a free-standing (101) film of 5 cation layers cut from tetragonal (P42/nmc) ZrO2, indexed on a 3.6 × 3.6 × 5.2 Å cell, with 1 × (O added as a peroxide) on each face per 45 Å² cell
functional: r2SCAN+rVV10
remark: not checked against measurements
mean bond length of peroxide O bound to 2 cations (at the surface): 2.26 Å
mean Bader charge of peroxide O bound to 2 cations (at the surface): -0.75 e

a free-standing (100) film of 6 cation layers cut from polar orthorhombic (Pca21) HfO2, polar axis c, with 2 × (O added as a peroxide) on each face per 25 Å² cell
functional: r2SCAN+rVV10
remark: not checked against measurements
mean bond length of peroxide O bound to 2 cations (at the surface): 2.12 Å
mean Bader charge of peroxide O bound to 2 cations (at the surface): -0.69 e

M-phase (P21/c) Hf0.5Zr0.5O2 (001) film with 6 layers of metal ions and vacuum on both sides, Hf and Zr ordered on alternate planes, 2 peroxide-forming O added to each side of the 27 Å² slab cell
functional: r2SCAN+rVV10
remark: not checked against measurements
mean bond length of peroxide O bound to 2 cations (at the face with the lower vacuum level): 2.14 Å
mean Bader charge of peroxide O bound to 2 cations (at the face with the lower vacuum level): -0.69 e